Simulation summary

crystal	symmetry	case	functional	calculated largest gap near EF [eV]	calculated electronic gap between occupied and empty levels [eV]
MgScAlO4	R3m	Ti substituting for Al, under +0.5% of biaxial strain in the (0001) plane (on the ordered crystal's own axes), 1 in 4	DFT-PBE	3.651	0.000